First-principles data

| Formula | Theory | Remark | Result |
|---|---|---|---|
| amorphous Ge44Zr31Nb18Si7 oxide | r2SCAN+rVV10 | a learned potential made the glass; this method failed its lab check; its conductivities tend to be low | Allen-Feldman thermal conductivity at 300 K 0.744 W/(m K); thermal diffusivity at 300 K 0.346 mm²/s |
| amorphous silicon calcium germanium oxide (Si<sub>0.57</sub>Ca<sub>0.27</sub>Ge<sub>0.16</sub>O<sub>1.73</sub>) | DFT-r2SCAN | a learned potential made the glass | static dielectric constant 6.607 |